DFT results

At the MACE-MPA-0 (machine-learned potential) level, AuAg2Sb3 [Fmm2] shows a volume of 23.5 Å³/atom. According to rVV10, monoclinic ordered SnS0.25Se0.75 [Cm] (remark: doubtful: the k-mesh, or the interpolation on it, may be too coarse) has a volume of 27.8 Å³/atom.